When silicon at the arsenic position in SrAs$_{2}$O$_{6}$ [P$\bar{3}$1m, #162] is calculated with r²SCAN with HSE06 band edges, the transition level ε(0/-1) measured from the VBM is 1.92 eV and the transition level ε(0/-1) measured down from the CBM is 3.67 eV.
When nitrogen at the sulfur position in wurtzite-stannite Cu$_{2}$CdSiS$_{4}$ (Wyck. 2a, frac. coords. 0 0.71 0.34) is calculated with DD-RSH-CAM (remark: further charges may be stable), the transition level ε(0/-1) measured from the VBM is 1.49 eV and the transition level ε(0/-1) measured down from the CBM is 1.51 eV.
We ran r²SCAN on a complex of the oxygen vacancy and boron at the silicon position in hafnon (HfSiO$_{4}$) and found that its transition level ε(+2/+1) measured from the VBM is -0.36 eV, its transition level ε(+1/0) measured from the VBM is 3.96 eV and its transition level ε(0/-1) measured from the VBM is 4.72 eV.
We ran HSE on a nitrogen–boron divacancy in hexagonal BN (remark: the host may rearrange around v_B–v_N(+2); the host may rearrange around v_B–v_N(+1)) and found that its transition level ε(+2/+1) measured from the VBM is 0.20 eV and its transition level ε(+2/+1) measured down from the CBM is 5.35 eV.
When the barium vacancy in Ba$_{2}$PtZrO$_{6}$ [Fm$\bar{3}$m, #225] is calculated with DD-RSH-CAM (remark: further charges may be stable), the transition level ε(-1/-2) measured from the VBM is 0.78 eV and the transition level ε(-1/-2) measured down from the CBM is 3.52 eV.
We ran HSE on fluorine at the sulfur position in hexagonal β-CuSCN (remark: further charges may be stable) and found that its transition level ε(0/-1) measured from the VBM is 0.91 eV and its transition level ε(0/-1) measured down from the CBM is 2.29 eV.
When interstitial hydrogen in α-MgAgSb is calculated with HSE (remark: further charges may be stable), the transition level ε(+1/-1) measured from the VBM is 0.25 eV and the transition level ε(+1/-1) measured down from the CBM is 0.04 eV.
We ran r²SCAN with HSE06 band edges on europium at the lanthanum position in LaSbO$_{4}$ [P2$_{1}$/c, #14] and found that its transition level ε(+1/0) measured from the VBM is 0.86 eV, its transition level ε(+1/0) measured down from the CBM is 4.10 eV, its transition level ε(0/-1) measured from the VBM is 3.53 eV and its transition level ε(0/-1) measured down from the CBM is 1.43 eV.
When interstitial hydrogen in Sr$_{2}$Si$_{2}$Se$_{5}$ [P2$_{1}$/c, #14] is calculated with r²SCAN+rVV10 with HSE06 band edges (remark: further charges may be stable), the transition level ε(+1/-1) measured from the VBM is 1.40 eV and the transition level ε(+1/-1) measured down from the CBM is 1.45 eV.
When niobium at the hafnium position in Sr$_{6}$CaHf(BO$_{3}$)$_{6}$ [R$\bar{3}$, #148] is calculated with r²SCAN with HSE06 band edges (remark: further charges may be stable), the transition level ε(+1/0) measured from the VBM is 3.43 eV, the transition level ε(+1/0) measured down from the CBM is 3.03 eV, the transition level ε(0/-1) measured from the VBM is 4.33 eV, the transition level ε(0/-1) measured down from the CBM is 2.13 eV, the transition level ε(-1/-2) measured from the VBM is 5.12 eV and the transition level ε(-1/-2) measured down from the CBM is 1.34 eV.
When silicon at the vanadium position in alpha-Zn$_{2}$V$_{2}$O$_{7}$ [C2/c, #15] is calculated with HSE, the transition level ε(0/-1) measured from the VBM is 1.03 eV and the transition level ε(0/-1) measured down from the CBM is 3.01 eV.
We ran r²SCAN+rVV10 with HSE06 band edges on Cd vacancy in Hg3CdS4 [I-42m] (remark: further charges may be stable) and found that its transition level ε(+4/+2) measured from the VBM is 0.27 eV, its transition level ε(+4/+2) measured down from the CBM is 0.55 eV, its transition level ε(+2/0) measured from the VBM is 0.53 eV, its transition level ε(+2/0) measured down from the CBM is 0.29 eV, its transition level ε(0/-2) measured from the VBM is 0.64 eV and its transition level ε(0/-2) measured down from the CBM is 0.18 eV.
When Nb on Hf's site next to a vacancy of O in monoclinic HfO2 [P21/c] is calculated with HSE, the transition level ε(+3/+2) measured from the VBM is 3.05 eV, the transition level ε(+3/+2) measured down from the CBM is 2.64 eV, the transition level ε(+2/+1) measured from the VBM is 3.51 eV, the transition level ε(+2/+1) measured down from the CBM is 2.18 eV, the transition level ε(+1/0) measured from the VBM is 3.87 eV and the transition level ε(+1/0) measured down from the CBM is 1.81 eV.
When the arsenic vacancy in cubic BAs is calculated with HSE (remark: v_As(0) can rearrange into a lower defect; v_As(-1) can rearrange into a lower defect), the transition level ε(0/-1) measured from the VBM is 1.09 eV and the transition level ε(0/-1) measured down from the CBM is 0.73 eV.
We ran HSE on chlorine at the sulfur position in TlSbP$_{2}$S$_{6}$ [P2$_{1}$, #4] (Wyck. 2a, frac. coords. 0.33 0.42 0.0) and found that its transition level ε(+1/-1) measured from the VBM is 1.58 eV and its transition level ε(+1/-1) measured down from the CBM is 1.06 eV.
We ran r²SCAN with HSE06 band edges on the iron vacancy in FeAs$_{2}$ [Pnnm, #58] and found that its transition level ε(+1/0) measured from the VBM is 0.39 eV and its transition level ε(+1/0) measured down from the CBM is 0.92 eV.
We ran HSE on the sulfur vacancy in RbKS [Pnma, #62] (remark: further charges may be stable) and found that its transition level ε(+2/+1) measured from the VBM is 1.21 eV, its transition level ε(+2/+1) measured down from the CBM is 2.20 eV, its transition level ε(+1/0) measured from the VBM is 2.55 eV and its transition level ε(+1/0) measured down from the CBM is 0.86 eV.
When V vacancy in BiVO4 [Pbcn] is calculated with r²SCAN with HSE06 band edges (remark: further charges may be stable), the transition level ε(+3/+2) measured from the VBM is 0.68 eV, the transition level ε(+3/+2) measured down from the CBM is 3.05 eV, the transition level ε(+2/+1) measured from the VBM is 1.53 eV, the transition level ε(+2/+1) measured down from the CBM is 2.20 eV, the transition level ε(+1/-1) measured from the VBM is 1.67 eV and the transition level ε(+1/-1) measured down from the CBM is 2.06 eV.
When interstitial Ge in BeGeN2 [I-42d] is calculated with r²SCAN with HSE06 band edges, the transition level ε(0/-1) measured from the VBM is 3.67 eV and the transition level ε(0/-1) measured down from the CBM is 0.79 eV.
We ran r²SCAN with HSE06 band edges on lanthanum at the calcium position in CaTi$_{2}$O$_{5}$ [Pbam, #55] (remark: further charges may be stable; Its formation energy is below zero at every Fermi level, so either the crystal takes up this defect in bulk, or a competing phase that would limit it isn't listed) and found that its transition level ε(+1/0) measured from the VBM is 3.69 eV and its transition level ε(+1/0) measured down from the CBM is 0.60 eV.
We ran PBE0 on a complex of silicon at the zirconium position and gallium at the zirconium position in baddeleyite (ZrO$_{2}$) (remark: the host may rearrange around Ga_Zr–Si_Zr(+1)) and found that its transition level ε(+1/0) measured from the VBM is 1.01 eV.
We ran PBE0 on a complex of interstitial hydrogen and the oxygen vacancy in hexagonal La$_{2}$O$_{3}$ [P$\bar{3}$m1, #164] and found that its transition level ε(-2/-3) measured from the VBM is 5.35 eV.
We ran HSE on the yttrium vacancy in Y$_{4}$Al$_{2}$O$_{9}$ [P2$_{1}$/c, #14] (site multiplicity 4, Wyckoff letter e, coordinates 0.34 0.13 0.94) (remark: further charges may be stable) and found that its transition level ε(+2/+1) measured from the VBM is 0.97 eV, its transition level ε(+2/+1) measured down from the CBM is 5.06 eV, its transition level ε(+1/0) measured from the VBM is 1.64 eV, its transition level ε(+1/0) measured down from the CBM is 4.40 eV, its transition level ε(0/-3) measured from the VBM is 1.78 eV and its transition level ε(0/-3) measured down from the CBM is 4.25 eV.
When a cadmium-on-rubidium antisite defect in RbCdCl$_{3}$ [Pnma, #62] is calculated with r²SCAN+rVV10 with HSE06 band edges, the transition level ε(+1/0) measured from the VBM is 3.66 eV, the transition level ε(+1/0) measured down from the CBM is 1.46 eV, the transition level ε(0/-1) measured from the VBM is 4.00 eV and the transition level ε(0/-1) measured down from the CBM is 1.12 eV.